Computed values

With r2SCAN+rVV10, we obtain for the reaction O-H* + Hf(MeCp)2Me(OMe) → O-Hf(MeCp)2Me* + MeOH (Hf(MeCp)2Me(OMe) = methoxo(methyl)bis(methylcyclopentadienyl)hafnium) on dried a-SiO2 with strained, exposed Si sites and 1.4 free OH/nm² (1.45 nm² supercell) (remark: not checked against measurements; one patch of a glass that a learned potential made; the gaseous product is hardly bound there; the slab has a lower form) a reaction energy from the separated reactants to the adsorbed products of -0.97 eV.
Calculations on the reaction O-H* + Y(MeCp)3 → O-Y(MeCp)2* + MeCpH (Y(MeCp)3 = tris(methylcyclopentadienyl)yttrium) at a full inhibitor layer of butanethiol (bound by BuSH + OH* → C4H9S* + H2O; 3.3 per nm²) on amorphous HfO2 with 6.7 OH/nm² (1.19 nm² supercell) with rev-vdW-DF2//r2SCAN+rVV10 (remark: not checked against measurements; a spectator ligand has slipped on or left its metal; a surface atom is drawn up, over an unknown barrier; one patch of a glass that a learned potential made) yield a reaction energy from the separated reactants to the adsorbed products of 0.88 eV.
Calculations on the reaction N-H* + Si(NCO)4 → N-Si(NCO)3* + HNCO on amorphous Si3N4, surface groups: 4.3 NH2/nm² + 4.3 NH/nm² (1.16 nm² supercell) with ωB97M-V//r2SCAN+rVV10 (remark: not checked against measurements; its edge-sharing tetrahedra may be unusually reactive; one patch of a glass that a learned potential made; the slab has a lower form) yield a reaction energy from the separated reactants to the adsorbed products of -1.49 eV, an energy of the separated products relative to the separated reactants of -0.92 eV and a byproduct desorption energy, E_des of 0.57 eV.
Calculations on the reaction TiI4 → TiI3* + I* at a full inhibitor layer of aniline (bound by aniline → C6H6N* + ½ H2; 4.5 per nm²), less one molecule per cell, on bare TiN(100) (1.78 nm² cell) with optB88-vdW//r2SCAN+rVV10 (remark: not checked against measurements) yield a reaction energy from the separated reactants to the adsorbed products of -1.07 eV.